compound  space group  functional  calculated energy of the lowest unoccupied state relative to the highest occupied state [eV]
monoclinic Au2P3  C2/m, no. 12  mBJ  0.038